{"formula": "gold diffusion along the CSL heterointerface of Ir(111) and O-terminated low-quartz SiO2(0001)", "case": "13:4 lattice match, 13.9° rotation, strains of -0.4% and -0.4% in SiO2", "xc": "RPBE", "remark": "the same calculation in r2SCAN missed its lab check; an idealized interface; may depend on the cell's width", "diffusion barrier of the Au interstitial or interstitialcy along [-101] [eV]": 1.26, "diffusion barrier of the Au interstitial or interstitialcy along [1-21] [eV]": 1.26}